{"compound": "InScSi₂O₇", "space_group": "C2, monoclinic", "system": "P = 12 GPa", "method": "mBJ", "hole conductivity effective mass (directional harmonic mean) [m_e]": 2.442}
{"compound": "Ba2MnHgS4", "space_group": "P4/mmm", "system": "+4.5% shear strain between [100] and [001]", "method": "PBE", "mean nearest-neighbour (NN) spacing [angstrom]": 2.582, "d_min(Hg–first shell) [angstrom]": 2.403, "d_max from Hg to its first coordination shell [angstrom]": 2.403}
{"compound": "ordered Mg₀.₅Zn₀.₅Se", "space_group": "P3m1, trigonal", "method": "PET-MAD-S 1.6 (machine-learned potential)", "formation enthalpy [eV atom⁻¹]": -1.15}
{"compound": "copper indium aluminum oxide (Cu₂InAlO₄)", "space_group": "P3̄m1, trigonal", "method": "WC", "formation enthalpy [eV atom⁻¹]": -1.54}
{"compound": "ilmenite SnCdO₃", "space_group": "R3̄, rhombohedral", "system": "fixed CaSnO₃ cell", "method": "PBEsol", "remark": "doubtful", "hole conductivity effective mass (directional harmonic mean) [m_e]": 2.523}
{"compound": "PdAu intermetallic", "space_group": "R3̄m, rhombohedral", "system": "biaxial ε∥ = +0.5%, (0001) plane", "method": "PBE", "remark": "doubtful", "DOS within ~0.2 eV of EF [states/eV per atom]": 0.643}
{"compound": "iridium platinum nickel silicide (IrPt₂Ni₅Si₈)", "space_group": "Pm, monoclinic", "system": "biaxial ε∥ = -2.4%, (001) plane", "method": "r2SCAN+rVV10", "volume per atom [Å³/atom]": 12.5}
{"compound": "palladium cobalt silicide (PdCoSi)", "space_group": "Pm, monoclinic", "method": "PBE", "remark": "doubtful: it includes the strain energy of another functional's geometry", "formation enthalpy [eV atom⁻¹]": -0.42}